At the r²SCAN+rVV10 level, rhombohedral TiS2 (space group No. 166) shows a net magnetization of 0.0 μB per atom.
At the DFT-r2SCAN level, orthorhombic Bi2Sr5O2 (space group No. 46) shows a net magnetization of 0.0 μB per atom.
According to r²SCANh, Mg3HgTe4 (space group P-43m) has a net magnetization of 0.0 μB per atom.
At the DFT-r2SCAN level, monoclinic BaAs3 (space group No. 12) shows a net magnetization of 0.0 μB per atom.